Computed values

compound & space group & system & lab value & theory & remark & result \\
\hline
V₂PdO₆ & No. 12 & - & - & TPSSh & - & calculated smallest direct gap 2.336 eV \\
ScInAl2N4 & P2/m & - & - & r2SCAN & - & volume 10.1 Å³ per atom \\
SnHf₂SiO₈ & No. 119 & - & - & MACE-MPA-0 (machine-learned potential) & - & volume 12.3 Å³ per atom \\
Si₆C₃Sn₂Ge & No. 42 & - & - & LDA & doubtful: it includes the strain energy of another functional's geometry & energy of mixing from Si2CSn and Si2CGe in the Fmm2 structure -0.093 meV/atom \\
In₅P₃AsSb & No. 8 & (001) in-plane biaxial strain of +0.75% & - & PBEsol & - & calculated band gap 0.00 eV \\
Pb₃SnS₈ & No. 148 & - & - & r²SCAN+rVV10 & - & volume 26.8 Å³ per atom \\
Al₂GaSbP₂ & No. 8 & - & - & PET-MAD-S 1.6 (machine-learned potential) & - & bulk modulus 68 GPa \\
In₂ZnTi₃ & No. 123 & - & - & LDA & - & density of states within about 0.4 eV of the Fermi level 0.968 states/eV per atom \\
Zn₂CdS₂Se & No. 160 & - & - & Stillinger-Weber (force field) & - & lowest optical phonon at the zone centre (negative if imaginary) 75.82 cm⁻¹ \\
Ba2Cu3AgO4 & C2/m & - & - & r2SCAN & - & formation energy -1.45 eV per atom \\
BaCuSeF & P4/nmm & - & band gap 3.0 eV (298 K, bulk sample, undoped) & HSE06 & - & calculated band gap 2.63 eV \\
In8P7As & R3m & - & - & r²SCAN+D4 & - & electron effective mass 0.06 electron masses \\
B20 AlPt & - & (111) in-plane biaxial strain of +1.6% & - & HSE06 & without LO-TO splitting & highest zone-center phonon 343 cm⁻¹ \\
PdNa₂ClBr₃ & No. 38 & - & - & BLYP & - & volume 30.1 Å³ per atom \\
NbTlNa₂O₄ & No. 121 & - & - & GAM & without LO-TO splitting & highest zone-center phonon 767 cm⁻¹ \\
In₂BaO₄ & No. 11 & - & - & PBEsol & - & mean electronic relative permittivity 4.339; long-wavelength refractive index (mean over directions) 2.083 \\